## ferroelectric NaNO₂(100), 8.9 Å slab
GGA-PBEsol results
specific surface energy: 0.19 J/m2